Calculated properties

The (01-12) surface of BaCa6O(PO4)4 (space group R-3m) (ending in 2 O over Ca, from the bulk band edges) was studied in r2SCAN meta-GGA, where its CBM depth below vacuum equals 0.16 eV.
NbTiSbO6(001) (space group No. 2) (terminated by a half-occupied layer of Sb, with 2 O beneath, from the bulk band edges) was studied in HSE06 hybrid DFT, where its CBM depth below vacuum equals 2.98 eV.
Within r2SCAN meta-GGA, the (100) surface of CsSb2F7 (space group C2/c) (ending in half a plane of F over SbF, from the bulk band edges) is found to have a CBM depth below vacuum of 2.63 eV.
Within r2SCAN+rVV10, orthorhombic HgO(021) (O-terminated, with 2 Hg beneath, from the bulk band edges) is found to have a CBM depth below vacuum of 4.67 eV.
Within r2SCAN meta-GGA, Ru2Ge3(102) (space group No. 116) (Ge-terminated, with Ge and 2 Ru beneath, from the bulk band edges) is found to have a CBM depth below vacuum of 3.83 eV.
Within r2SCAN meta-GGA, the (001) surface of Bi3RuO7 (space group C2221) (ending in 2 O over BiRu, from the bulk band edges) is found to have a CBM depth below vacuum of 4.95 eV.
The (103) surface of Ba2Zn3As2O2 (space group I4/mmm) (ending in BaZn over As, from the bulk band edges) was studied in r2SCAN meta-GGA, where its CBM depth below vacuum equals 2.36 eV.
GaCuSeS(101) (space group No. 24) (Cu-terminated, with S beneath, from the bulk band edges) was studied in HSE06 hybrid DFT, where its CBM depth below vacuum equals 3.99 eV.
Within r2SCAN meta-GGA, PrP3O9(110) (space group No. 20) (PrO-terminated, with 2 O beneath, from the bulk band edges) (remark: 4f levels left out) is found to have a CBM depth below vacuum of 0.61 eV.
ZrCu2Te2Se(40-1) (space group No. 12) (Te-terminated, with Cu and Te beneath, from the bulk band edges) was studied in r2SCAN meta-GGA, where its CBM depth below vacuum equals 4.29 eV.
MgSi16O32(110) (space group No. 10) (terminated by Si (out of Si2O3), with SiO3 (out of Si2O3) and O beneath, from the bulk band edges) was studied in r2SCAN meta-GGA, where its CBM depth below vacuum equals 2.17 eV.
VMg2N3(110) (space group No. 15) (Mg-terminated, with N and Mg beneath, from the bulk band edges) was studied in HSE06 hybrid DFT, where its CBM depth below vacuum equals 2.33 eV.